We ran r2SCAN on Sn2Ge5Si [Pm] and found that its D(E) averaged from about 0.4 eV below to about 0.4 eV above EF is 0.047 states/eV per atom.